We ran rev-vdW-DF2 on the band of the twist of SiH2 bonded to Ge and Si (mixed with the rock of SiH3 bonded to Si; one mode per cell) at the reacting site after the step Si2H6(g) → Si2H5* + H* (at two bonded surface atoms (bare Ge and bare Ge)) on otherwise hydrogen-terminated Si(110) surface (A_cell = 1.3 nm²) (remark: not checked against measurements; the product may have lower forms) and found that its IR intensity per cell from the dynamic dipole normal to the surface is 0.9 km/mol.
We ran PBE0-D3(BJ) on the gas-phase reaction Ta(CF3)F4 → Ta(CF3)F3 + F and found that its ΔH_diss(298 K) of the bond is 557.9 kJ mol⁻¹ and its molar reaction entropy Δ_rS_m at 298 K and 1 bar is 150 J/(mol K).
When the reaction BuCCH → C6H9* + H* (by C-H scission, with the H going to the surface's N; BuCCH = 1-hexyne) on bare TiN(100) slab (slab cell with a surface area of 1.16 nm²) is calculated with RPBE//r²SCAN+rVV10 (remark: r2SCAN+rVV10 missed its lab check on barriers), the transition-state energy relative to the adsorbed state is 0.92 eV and the apparent barrier (transition state vs. separated reactants) is 1.20 eV.
We ran ωB97X-D3(BJ) on gaseous SbO⁻ (triplet, anion of: antimony monoxide) and found that its zero point energy (ZPE) is 0.048 eV and its vibrational wavenumber in the harmonic approximation is 779 1/cm.
When cobalt metal(11-26) [P6_3/mmc] (miscut from (0001), without reconstruction) is calculated with GGA-PBEsol (remark: not checked against measurements), the vacuum work function is 4.41 eV. When Co (phase not stated) is measured, the work function is 5 eV (clean surface in vacuum).
When a Zn atom (neighbours O at 1.90, 1.92, 1.95 and 2.12 Å; nearest metal Zn at 2.82 Å; 2.53 Å from the defect) at interstitial H (charge +1; as a hydroxyl; nearest metals Zn at 2.4 Å, Zn at 2.5 Å, In at 2.6 Å, Ga at 2.9 Å and In at 3.0 Å) in a-InGaZnO4 (cooling rate 3 K/ps) is calculated with r²SCAN (remark: such values missed their lab check; a learned potential made the glass; includes a lasting rearrangement of the glass), the ⁶⁷Zn quadrupole coupling C_Q (eQV_zz/h) is 26.1 MHz and the quadrupolar asymmetry parameter ηQ is 0.49.
When the reaction Hf(NMe2)4 → Hf(NMe2)3* + NMe2* (Hf(NMe2)4 = tetrakis(dimethylamido)hafnium) at a full inhibitor layer of acetylacetone (enol) (bound by Hacac → C5H7O2* + ½ H2; 3.3 per nm²), less one molecule per cell, on clean Mo(110) surface (slab cell with a surface area of 1.54 nm²) is calculated with optB88-vdW//r²SCAN+rVV10 (remark: not checked against measurements), the E(adsorbed products) − E(separated reactants) is -0.92 eV.
When tricarbonyl(trimethylenemethane)ruthenium adsorbed on dried amorphous SiO2, with strained, exposed Si and 1.4 free OH per nm² (1.45 nm² cell, gas at 10 Pa) is calculated with transition-state theory on HSE06-D3(BJ)//r²SCAN+rVV10 (remark: not checked against measurements; one patch of a glass that a learned potential made; the slab has a lower form), the log10(θ) at adsorption-desorption equilibrium for the intact molecule, 250 °C, reactions ignored is -7.1.
We ran ωB97M(2)//PBE0-D3(BJ) on the gas-phase reaction SiMe3(iPr) → SiHMe3 + propene (remark: not checked against measurements) and found that its enthalpy of reaction at 298 K is 114.7 kJ mol⁻¹.
When aqueous Si-C bond breaking with water as the reactant (Si(CH2SiH3)2(OH)-CH2SiH3 cluster for SiC or SiCO) (adduct-free direct route in pure H₂O, 3 explicit waters in addition to the reactants) is calculated with LC-ωPBE-D3(BJ)/SMD//B3LYP-D4 (remark: this method missed its lab check), the overall free-energy barrier ΔG‡ (25 °C, largest climb from the reactants or any earlier minimum) is 192.1 kJ mol⁻¹ and the base-10 logarithm of the per-bond Eyring rate (s⁻¹) in neat water at 25 °C is -20.9.
When the reaction [C4H12NSi]* + Ru(tmm)(CO)3 → [C4H12NSi]Ru(tmm)(CO)2* + CO (Ru(tmm)(CO)3 = tricarbonyl(trimethylenemethane)ruthenium) at a full inhibitor layer of bis(dimethylamino)dimethylsilane (bound by SiMe2(NMe2)2 + H* → SiC4H12N* + C2H7N; 1.7 per nm²) on amorphous HfO2 with 6.7×10¹⁴ OH/cm² (slab cell with a surface area of 1.19 nm²) is calculated with HSE06-D3(BJ)//r²SCAN+rVV10 (remark: not checked against measurements; an unconfirmed saddle; one patch of a glass that a learned potential made), the apparent barrier (transition state vs. separated reactants) is 1.49 eV and the transition-state energy relative to the adsorbed state is 2.11 eV.
When an As-on-Al substitution in α-aluminium oxide [R-3c] is calculated with G0W0@r²SCAN + r²SCAN relaxation energies (remark: an unsure finite-size correction; the host's gap may be too narrow; not converged with the cell's size; not checked against measurements), the transition level ε(2-/4-) measured from the VBM is 8.44 eV.